DFT results

formula & symmetry & method & shear modulus [GPa] & tensile modulus [GPa] & Poisson's ratio (μ) & crystal density [g cm⁻³] & bulk modulus under hydrostatic loading [GPa] & A^U \\
\hline
Y6CP2Te3 & C2/m & DFT (r2SCAN) & 53.6 & 131 & 0.23 & 5.53 & 79.9 & 0.39 \\
Sc3Au2In3 intermetallic & P-62m & DFT (r2SCAN) & 43.5 & 113 & 0.29 & 8.60 & 89.3 & 0.47 \\
Pd4SnSb12 & Im-3 & r2SCAN+rVV10 & 25.4 & 69.1 & 0.36 & 7.79 & 82.4 & 0.51 \\
DyCuIn intermetallic & P-62m & DFT (r2SCAN) & 44.4 & 113 & 0.28 & 9.12 & 84.9 & 1.8 \\
CaLa2SbN & P4/mmm & r2SCAN+rVV10 & 42.9 & 108 & 0.26 & 6.05 & 74.9 & 0.30 \\
strontium phosphide (SrP2) & P21/c & DFT (r2SCAN) & 27.2 & 67.1 & 0.23 & 3.38 & 41.6 & 0.18 \\
Sr2IrSn8 intermetallic & P4/mmm & DFT (r2SCAN) & 31.2 & 79.4 & 0.27 & 7.55 & 57.8 & 0.07 \\
δ′-LiAl3 & Pm-3m & DFT (r2SCAN) & 50.1 & 121 & 0.21 & 2.28 & 69.9 & 0.06 \\
strontium magnesium tantalum oxide (Sr3MgTa2O9) & P-3m1 & DFT (r2SCAN) & 94.7 & 236 & 0.25 & 6.84 & 155 & 0.01 \\
MoRh2Zn intermetallic & P4/mmm & DFT (r2SCAN) & 113 & 293 & 0.29 & 10.9 & 232 & 0.52 \\
V4Cr3Al & P4/mmm & DFT (r2SCAN) & 70.4 & 178 & 0.26 & 6.16 & 125 & 0.10 \\
Hf2TiAs3 & P-3m1 & DFT (r2SCAN) & 70.4 & 176 & 0.25 & 9.14 & 116 & 1.4 \\